| crystal | symmetry | theory | result |
|---|---|---|---|
| Pb3SnO8 (lead tin oxide) | Immm, #71 | r²SCAN | formation energy -1.18 eV atom⁻¹ |
| MgInBr3 (magnesium indium bromide) | Pnma, #62 | r²SCAN+rVV10 | density ρ 4.47 g/cm^3; energy above the convex hull of competing phases 4 meV atom⁻¹; atomisation energy per atom 3.09 eV atom⁻¹ |